compound, space group, system, theory, shortest O-Ru distance [Å]
Ru, P63/mmc, "Ti-O pair (Ti on Ru's site and interstitial O), 96-site supercell, 1.83 Å apart, sharing no host neighbours, O beside 3 Ru", r2SCAN, 1.91